We ran HSE06 + transition-state theory with r²SCAN prefactors on H at an interstitial site in amorphous Sn-Zn oxide (Sn:Zn = 1:1 at. ratio) (155-atom supercell, sample 6) (remark: a learned potential made the glass; the activation energy is too high, to judge by measurements on In-Ga-Zn oxides) and found that its activation energy of the defect's diffusivity (charge +1, 100 to 400 °C) is 1.14 eV and its log10 of the diffusivity's Arrhenius prefactor in cm²/s (charge +1, 100 to 400 °C) is -1.2.
We ran PBEsol ΔSCF on r²SCAN+rVV10 geometries on a Hf atom (in a molecule with no bond to the surface; bonded to 4 I) of intact adsorbed HfI4 on (0001) surface of ruthenium with every fcc hollow occupied by one hydrogen atom (surface coverage 0.99 nm⁻²) (remark: its lab check passed, but had no case like this; its calibration, in a metal, may not carry over; a charge-transfer final state, so the main line may lie higher; less sure for a transition metal in a compound) and found that its core-level Hf 4f7/2 binding energy (from the Fermi level, calibrated to one measured line) is 16.28 eV.